DFT results

With HSE06, we obtain for interstitial Hf near the monoclinic HfO2(001)/amorphous SiO2 interface (distance to interface 2 = 1.1 Å, in a-SiO2, CN(O) = 5 at q = +4, CN(O) = 6 at q = -2) (remark: one site in one model; includes a wider rearrangement of the stack; the defect moves or rebonds away from this site; this method missed its lab check) an ε(+2/0) − E_VBM (monoclinic HfO2) of 4.13 eV, an EC(m-HfO2) − E(+2/0) of 1.56 eV, a Fermi level above the amorphous SiO2 VBM at which charge states +2 and 0 have equal formation energy of 4.74 eV, a (+2/0) charge transition level below the CBM of amorphous SiO2 of 2.74 eV, an ε(0/-2) − E_VBM (monoclinic HfO2) of 5.63 eV and an EC(m-HfO2) − E(0/-2) of 0.05 eV.